Calculated properties

| formula | space group | method | result | measured |
|---|---|---|---|---|
| HP3-SiS2 | - | vdW-DF-cx | density 2.38 g/cm³ | SiS2 (orthorhombic, Ibam): density = 2.02 g/cm³ |
| ZnCu3O4 | No. 21 | r2SCAN | density 6.02 g/cm³; cohesive energy 4.02 eV/atom | - |
| PdNbO4 | P21/c | r2SCAN | density 6.27 g/cm³; energy above competing phases 47 meV/atom; cohesive energy 5.50 eV/atom; states at Fermi level 0.18 per eV per atom | - |
| chlormanganokalite (MnK4Cl6) | - | r²SCAN+U+rVV10 | density 2.35 g/cm³; energy above competing phases -8 meV/atom | density = 2.312 g/cm³ (single crystal, 293 K, flotation) |
| Nb2SeS2 | No. 5 | r²SCAN+rVV10 | density 5.72 g/cm³; energy above competing phases 4 meV/atom; cohesive energy 5.73 eV/atom | - |
| Y3CaH8 | No. 221 | r2SCAN | density 3.63 g/cm³; energy above competing phases 21 meV/atom; cohesive energy 3.51 eV/atom; states at Fermi level 0.26 per eV per atom | - |
| TiZrZn2Te6 | No. 31 | r²SCAN+rVV10 | density 6.00 g/cm³; energy above competing phases 50 meV/atom; cohesive energy 3.66 eV/atom; states at Fermi level 0.16 per eV per atom | - |
| Ag2GeS3 | No. 36 | r2SCAN | density 4.76 g/cm³; energy above competing phases 5 meV/atom; cohesive energy 3.38 eV/atom | density = 4.828 g/cm³ (orthorhombic, calculated from lattice parameters, X-ray) |
| NbAsO3 | P21 | r²SCAN+rVV10 | density 4.96 g/cm³; energy above competing phases 121 meV/atom; cohesive energy 5.82 eV/atom; states at Fermi level 0.02 per eV per atom | - |
| HgFr2O2 | No. 166 | r2SCAN | density 6.14 g/cm³; energy above competing phases 49 meV/atom | - |
| IrYLaO5 | No. 4 | r2SCAN | density 8.36 g/cm³; energy above competing phases 80 meV/atom; cohesive energy 6.34 eV/atom; states at Fermi level 0.23 per eV per atom | - |
| Sc2Ni2O5 | No. 55 | r²SCAN+U | density 5.17 g/cm³; energy above competing phases 82 meV/atom | - |